- H interstitial near the Si2N2O–Si(001) interface, distance to interface 2 = 0.4 Å, in a-Si2N2O, CN(N) = 1 at q = +1, CN(N) = 1 at q = -1: TASK (remark: one site in one model; a metastable level in HSE06; the H stays a proton, with its electrons on the stack's own atoms; the same calculation in HSE06 missed its lab check) E(0/-1) − EV, with EV of Si 0.72 eV
- H interstitial near the HfSiO4–Si(001) interface, 3.7 Å on the Si side of interface 1, the top Si(001) face under HfSiO4, coordinated by 2 Si at charge +1 and by 1 Si at charge -1: HSE06 hybrid DFT (remark: one site in one model; a metastable level; its depth differs with its charge; this method missed its lab check) E(+1/0) − EV, with EV of Si 0.70 eV, (+1/0) charge transition level below the CBM of Si 0.43 eV, thermodynamic transition level ε(+1/0) relative to the valence band maximum of amorphous HfSiO4 3.49 eV, E_CBM(a-HfSiO4) − ε(+1/0) 2.40 eV
- V_O–H complex near the Si(001)/Si4O5N2 interface, in the amorphous Si4O5N2, 0.6 Å away from interface 1: HSE06 hybrid DFT (remark: one site in one model; this method missed its lab check) E(+1/0) − EV, with EV of Si 0.36 eV, E(0/-1) − EV, with EV of Si 0.58 eV
- O interstitial near the SiO2–Si(111) interface, 0.6 Å from interface 1 into the Si, q = 0: bonded to 2 Si, q = -2: bonded to 2 Si: TASK (remark: one site in one model; one charge is only metastable; its rebonding leaves an atom further out short of a bond; the same calculation in HSE06 missed its lab check) E(0/-1) − EV, with EV of Si 3.63 eV